Calculated properties

According to DFT (LDA), Rh3IrAl4 (P4/mmm) (+2% biaxial strain in the (110) plane) has a density of states within about 0.2 eV of the Fermi level of 0.349 states/eV per atom.